Computed values

formula	space group	theory	remark	result
BaSr2CaSeS3	Pm	SG4	-	harmonic mean of the directional hole effective masses 0.489 m0
BiNa3Se4	I-42m	TASK	-	harmonic mean of the directional hole effective masses 1.944 m0
ScKPo2	P6_3/mmc	SG4	-	harmonic mean of the directional hole effective masses 0.231 m0
ThCdK2TeS3	Pm	hybrid DFT (HSE06)	-	harmonic mean of the directional hole effective masses 0.539 m0
Y2Cl2IBr3	P1	r²SCAN+D3(BJ)	doubtful	harmonic mean of the directional hole effective masses 1.855 m0
CsSnO6I	P312	mBEEF	-	harmonic mean of the directional hole effective masses 4.253 m0
InCd2LiSe4	I-42m	N12	-	harmonic mean of the directional hole effective masses 0.337 m0; G_VRH 15.55 GPa; Young's modulus (Voigt–Reuss–Hill average) 41.25 GPa; elastic constant C11 50.98 GPa; elastic constant C12 32.15 GPa; elastic constant C13 34.00 GPa
Pb5S2Se3	Immm	hybrid DFT (HSE06)	doubtful	harmonic mean of the directional hole effective masses 0.137 m0